DFT results

O vacancy capturing one H in amorphous In-La-O (In:La = 5:1), mean of the values at the individual sites | DD-PBE0 (remark: a learned potential made the glass; not checked against measurements; some of its traps are shallow in r2SCAN, and may ionise in a larger cell) | transition level below conduction band (+1/-1) -0.50 eV | transition level below conduction band (+1/-1, after any downhill hop at each charge) -0.64 eV
amorphous InGaZnO4, In atom (neighbours O at 2.09, 2.11, 2.12, 2.25 and 2.28 Å; nearest metal Zn at 3.06 Å; 4.1 Å from the defect) at an O vacancy holding one H (charge 0; as H on metal; the missing O was bonded to 1 In, 1 Ga and 2 Zn; nearest metals Ga at 2.0 Å, Zn at 2.2 Å, In at 2.3 Å, Zn at 2.4 Å and In at 3.5 Å) | LAK on r2SCAN geometries (remark: a learned potential made the glass; it may ionize in a larger cell; this form is never the stable one in HSE06) | net s spin on the atom (in its PAW sphere) 0.006 electrons | net p spin on the atom (in its PAW sphere) 0.003 electrons | net d spin on the atom (in its PAW sphere) 0.001 electrons
amorphous In-Ga-Zn oxide (In:Ga:Zn = 2:1:1), H atom (neighbours Ga at 1.63 Å (which has 4 O), Zn at 1.91 Å (4 O); nearest O at 2.35 and 2.44 Å) at an O vacancy with one H 3.2 Å away (charge 0; as H on metal; the missing O was bonded to 2 Ga and 1 Zn; the metals nearest to the vacant site are Ga at 1.8 Å, In at 1.9 Å, Zn at 1.9 Å, Ga at 3.2 Å and Ga at 3.3 Å) | HSE06 on r2SCAN geometries (remark: a learned potential made the glass; this form is never the stable one in HSE06) | net s spin on the atom (in its PAW sphere) 0.002 electrons
rutile SnO2, substitutional Mo impurity at the Sn site (Mo_Sn), net magnetization 1 μB (q = +1), 2 μB (q = 0) | DD-r2SCAN (remark: such values missed their lab check) | emission width at 0 K (hole capture at charge 0) 0.58 eV
gas-phase dissociation W(vtms)(CO)4 → W(CO)4 + SiMe3(vinyl), vtms: vinyltrimethylsilane | r2SCAN-D4//ωB97X-D3(BJ) (remark: not checked against measurements) | bond dissociation energy at 0 K 2.05 eV
MgF2 (P4_2/mnm), rutile-type structure, shear on (001) along [010], other stresses relaxed | DFT-r2SCAN | volume change (at 21% shear strain) -1.0 % | volume change (at 24.5% shear strain) -1.6 % | volume change (at 28% shear strain) -2.2 % | volume change (at 31.5% shear strain) -3.0 % | volume change (at 33.2% shear strain) -3.7 % | volume change (at 35% shear strain) -4.7 %
reaction Al(N(CH3)2)3* → Al(N(CH3)2)2* + N(CH3)2* on Al-terminated θ-CuAl2(001) precovered with 2.2 Me-amd per nm², 1.83 nm² cell, Me-amd: N,N'-dimethylacetamidinate | harmonic transition-state theory on RPBE//rev-vdW-DF2 (remark: the layer has a lower arrangement that the search missed; the layer rearranges into a higher form than its reference, and a lower one may exist; any barrier to entering the layer is left out; may be too fast, as any rise to the separated fragments isn't counted) | log10 of the reaction probability per collision from the gas (300 °C, if the layer doesn't block it) -28.5
cubic Sc2O3 (Ia-3), vacancy of Sc, on the Sc site with 6 O neighbours at a mean 2.12 Å, net spin 1 μB at charge 0 and 0 μB at charge -1 | DFT-HSE06 (remark: one charge is never the lowest (negative U)) | transition level above valence band (0/-1) 2.01 eV | transition level below conduction band (0/-1) 3.69 eV
InGaZnO4 (R3m) with Se on 11.1% of the Ga sites (1.4×10²¹ cm⁻³), crystal with Ga and Zn in separate layers, periodic array of neutral dopants, at the undoped r2SCAN lattice, site symmetry m, no spin-orbit coupling | HSE06 on r2SCAN geometries (remark: not checked against measurements; another form is close in energy, and other methods may prefer it) | mean energy of the majority-spin Se p level in the conduction band (above the valence band edge) 5.64 eV | bottom of the majority-spin Se p level in the conduction band (above the valence band edge) 5.57 eV | top of the majority-spin Se p level in the conduction band (above the valence band edge) 5.67 eV | filling of the majority-spin Se p level in the conduction band 0.0 % | share on Se of the majority-spin Se p level in the conduction band 40 %
wurtzite GaN with P on 8.33% of the anion sites, stress-free, Ga48P4N44 cell | r2SCAN+rVV10 | mean Bader charge of Ga 1.61 e | mean Bader charge of N -1.65 e | mean Bader charge of P -1.13 e
HfO2:(La,Nb) in the polar Pca2₁ phase, on 6.25% and 6.25% of cation sites respectively, (001) film, in-plane biaxial strain 0%, a single quasi-random Hf28La2Nb2O64 configuration, best (lowest) unconstrained path found for reversing P in 32 f.u. | r2SCAN+rVV10 | volume per cation site (at the transition state) 33.74 Å³ | computed band gap (at the transition state) 3.52 eV
GaEt3 adsorbed on bare β-Si3N4(0001), non-dissociative adsorption, θ = 0.67 nm⁻² | ωB97M-V//r2SCAN+rVV10 (remark: not checked against measurements; partly dissociated, with a bond stretched by over 18%; the surface is metastable, as it has a lower form; at best metastable, as a reacted form is lower in r2SCAN+rVV10) | adsorption energy (negative if bound) -3.65 eV